Computed values

GGA-PBEsol run on zirconium aluminum nitride (Zr₂AlN) (space group P6₃/mmc, hexagonal), (101̄0) face, t_film = 5.6 Å finished: mean distance to the closest neighbouring atom = 2.327 Å, film thickness measured between the outermost atomic centers = 5.511 Å, minimum distance between any two atoms = 2.157 Å
GGA-PBE run on HfTaO4 (space group R-3m), (11-20) surface, 7.1 Å film finished: mean distance to the closest neighbouring atom = 2.014 Å, film thickness measured between the outermost atomic centers = 5.639 Å, minimum distance between any two atoms = 1.979 Å
GGA-PBE run on Pd-Ni compound PdNi₄ (space group R3̄m, rhombohedral), (101̄1) face, t_film = 6.7 Å finished: mean distance to the closest neighbouring atom = 2.433 Å, film thickness measured between the outermost atomic centers = 5.745 Å, minimum distance between any two atoms = 2.394 Å
GGA-PBEsol run on Sc2In (space group P63/mmc), (11-20) surface, 5.0 Å film finished: mean distance to the closest neighbouring atom = 2.989 Å, film thickness measured between the outermost atomic centers = 3.062 Å, minimum distance between any two atoms = 2.956 Å
LDA run on W-Mo compound W₂Mo (space group Cmme, orthorhombic), (110) face, t_film = 5.1 Å finished: mean distance to the closest neighbouring atom = 2.498 Å, film thickness measured between the outermost atomic centers = 3.495 Å, minimum distance between any two atoms = 2.473 Å
GGA-PBE run on lithium cobalt titanium oxide (Li₂CoTiO₄) (space group C2/m, monoclinic), (010) face, t_film = 5.9 Å finished: mean distance to the closest neighbouring atom = 1.903 Å, film thickness measured between the outermost atomic centers = 4.571 Å, minimum distance between any two atoms = 1.813 Å
GGA-PBEsol run on cobalt copper silicide (CoCuSi₄) (space group R3̄m, rhombohedral), (112̄0) face, t_film = 3.9 Å finished: mean distance to the closest neighbouring atom = 2.314 Å, film thickness measured between the outermost atomic centers = 2.309 Å, minimum distance between any two atoms = 2.290 Å
r²SCAN run on yttrium gallium indium nitride (Y₂GaInN₄) (space group R3̄m, rhombohedral), (112̄0) face, t_film = 5.0 Å finished: mean distance to the closest neighbouring atom = 2.121 Å, film thickness measured between the outermost atomic centers = 3.421 Å, minimum distance between any two atoms = 1.887 Å
GGA-PBEsol run on Sc-Cd-Pb compound Sc₄CdPb (space group P6̄m2, hexagonal), (112̄0) face, t_film = 7.5 Å finished: mean distance to the closest neighbouring atom = 2.953 Å, film thickness measured between the outermost atomic centers = 5.239 Å, minimum distance between any two atoms = 2.819 Å
GGA-PBE run on AlBN₂, isolated sheet finished: mean distance to the closest neighbouring atom = 1.540 Å, z_max − z_min of the atomic positions = 0.000 Å, average distance d_avg from B to the 3 nearest atoms = 1.513 Å, average distance d_avg from Al to the 3 nearest atoms = 1.769 Å
GGA-PBEsol run on alpha-WP₂(100) surface, t_film = 7.4 Å finished: mean distance to the closest neighbouring atom = 2.413 Å, film thickness measured between the outermost atomic centers = 5.711 Å, minimum distance between any two atoms = 2.266 Å
GGA-PBEsol run on Cd₃SeTe₂(100) surface (space group I4̄m2, tetragonal), t_film = 4.5 Å finished: mean distance to the closest neighbouring atom = 2.654 Å, film thickness measured between the outermost atomic centers = 2.881 Å, minimum distance between any two atoms = 2.554 Å